We ran PET-MAD, in a cluster expansion on structures that the potential relaxed and DFT didn't on PdPt$_{2}$S$_{6}$ (P3m1) (pair: Pd Pt) and found that its anti-site defect concentration at T = 1000 K (MLIP-trained CE) is 66.7 % and its ordering energy ΔE$_{ord}$ (CE trained on ML potential energies) is -8 meV/atom. We ran PET-MAD, in a cluster expansion on structures that the potential relaxed and DFT didn't on Li$_{2}$PdPt (Pnma) (pair: Pd Pt) and found that its anti-site defect concentration at T = 1000 K (MLIP-trained CE) is 50 % and its ordering energy ΔE$_{ord}$ (CE trained on ML potential energies) is 2 meV/atom.